Computed values

1. IrPt5 (space group C2/m): DFT-r2SCAN reflectivity for light of wavelength 450 nm 74 %, reflectivity for light of wavelength 550 nm 77 %, reflectivity for light of wavelength 633 nm 79 %, reflectivity for light of wavelength 650 nm 79 %
2. Zr3Cu3C (space group Fd-3m, cubic): DFT-r2SCAN reflectivity for light of wavelength 450 nm 48 %, reflectivity for light of wavelength 550 nm 56 %, reflectivity for light of wavelength 633 nm 59 %, reflectivity for light of wavelength 650 nm 59 %
3. Pa3Ni4Si4 (space group Immm, orthorhombic): DFT-r2SCAN reflectivity for light of wavelength 450 nm 45 %, reflectivity for light of wavelength 550 nm 54 %, reflectivity for light of wavelength 633 nm 54 %, reflectivity for light of wavelength 650 nm 54 %
4. FeRh2Zn (space group Fm-3m, cubic): DFT-r2SCAN reflectivity for light of wavelength 450 nm 63 %, reflectivity for light of wavelength 550 nm 61 %, reflectivity for light of wavelength 633 nm 60 %, reflectivity for light of wavelength 650 nm 59 %